DFT results

optB88-vdW//rev-vdW-DF2 gives PFO adsorbed on the Ir (111) facet (remark: the same calculation in rev-vdW-DF2 missed its lab check) a formation energy (gas-phase reference states: H2O, PH3, HF, H2) of -2.59 eV. HSE predicts that V_O near the a-ZrO2/a-SiO2 interface (5.6 Å deep in amorphous ZrO2 measured from interface 1, site bonded to 3 Zr atoms, Fermi level at its own VBM, O2 molecules as reservoir) (remark: one site in one model; not checked against measurements) has a defect formation energy in charge state +1 of 1.65 eV and a defect formation energy in charge state 0 of 6.11 eV. r²SCAN+rVV10//rev-vdW-DF2 predicts that CH2C(C)C(C)CH2 adsorbed on Ru(0001) precovered with 3.9 O per nm² (1.02 nm² cell) (remark: the same calculation in rev-vdW-DF2 missed its lab check on clean surfaces; the layer rearranges into a higher form than its reference, and a lower one may exist) has a formation energy relative to CH4(g) and H2(g) of 6.90 eV and a shift in adsorption energy vs. the clean surface (positive if weaker) of 1.05 eV. rev-vdW-DF2 predicts that SiH adsorbed on the Mo (110) facet (remark: this method missed its lab check) has a formation energy relative to SiH4(g) and H2(g) of -1.50 eV. HISS gives the chlorine-on-oxygen substitutional defect in amorphous indium-gallium-zinc oxide (In:Ga:Zn molar ratio of 2:1:1) (O site, original bond lengths Ga–O 1.87 Å, Zn–O 2.00 and 2.09 Å, In–O 2.06 Å, E_F at the CBM, referenced to ½Cl2 and ½O2) (remark: a learned potential made the glass; not checked against measurements; one site in one model; may include the glass's own relaxation) a formation energy in charge state +1 of 2.77 eV and a formation energy in charge state -1 of 3.54 eV. HSE06 (relaxed in HSE06) predicts that O-site H (H_O) in a low-density amorphous InGaZnO4 model (5.24 g/cm³) (mean over sites, E_F = E_c, versus ½O2 and ½H2) (remark: a learned potential made the glass; not checked against measurements; some of its traps are shallow in r2SCAN, and may ionise in a larger cell) has a formation energy in charge state -1 of 4.16 eV. HISS gives interstitial fluorine in amorphous indium gallium oxide (In:Ga = 1:1) (fluoride site in the -1 state, cation–F distances 2.17 Å (In), 2.24 Å (Ga), 2.62 Å (In), E_F at the CB edge, vs. ½F2) (remark: a learned potential made the glass; not checked against measurements; one site in one model; includes a lasting rearrangement of the glass) a formation energy in charge state -1 of -3.62 eV. rev-vdW-DF2 predicts that CH2C(CH)CH2/RhAl(110) with mixed Al/Rh termination (remark: this method missed its lab check) has a formation energy relative to CH4(g) and H2(g) of 4.42 eV. rev-vdW-DF2 gives SiI3 on the Si-terminated (111) surface of C54-phase TiSi2 (remark: this method missed its lab check) a formation energy E_f with respect to gaseous HI, SiH4 and H2 of -3.43 eV. DD-PBE0 gives the fluorine-on-oxygen substitutional defect in amorphous indium-gallium-zinc oxide (In:Ga:Zn molar ratio of 10:1:1) (O site with original O–In bond lengths of 2.15, 2.15, 2.21 and 2.21 Å, E_F at the CBM, referenced to ½F2 and ½O2) (remark: a learned potential made the glass; not checked against measurements; one site in one model) a formation energy in charge state +1 of -0.52 eV and a formation energy in charge state -1 of 2.73 eV. rev-vdW-DF2 gives star-C4 adsorbed on Co/Si-terminated CoSi(100) (star-C4: three bare carbon atoms around a fourth) (remark: this method missed its lab check) a formation energy relative to CH4(g) and H2(g) of 8.19 eV. HSE gives O interstitial near the amorphous HfO2/amorphous SiO2 interface (1.8 Å into the amorphous HfO2 from interface 2, bonded to 4 Hf at charge +2, bonded to 2 Hf + 1 Si at charge -2, Fermi level at the VBM of amorphous HfO2, against O2 molecules) (remark: one site in one model; includes a wider rearrangement of the stack; the defect moves or rebonds away from this site; not converged with the cell's size; not checked against measurements) a defect formation energy in charge state +2 of -1.88 eV, a defect formation energy in charge state +1 of -0.22 eV, a defect formation energy in charge state 0 of 0.74 eV and a defect formation energy in charge state -1 of 2.84 eV.